r²SCAN shifted to the HSE06 gap gives RbAu(N3)4 (space group C2/c) a refractive index at long wavelengths of 2.04, an electronic permittivity of 4.18, a refractive index at 589 nm of 2.21, a birefringence at long wavelengths of 0.758, a birefringence at 589 nm of 0.980 and an onset of direct absorption at 1 per μm of 2.74 eV.
r²SCAN predicts that Hf3Zr2Sn (space group Cmmm, No. 65) has a mean Bader basin volume (Hf) of 21.7 Å³, a mean Bader basin volume (Zr) of 19.5 Å³ and a mean Bader basin volume (Sn) of 29.6 Å³.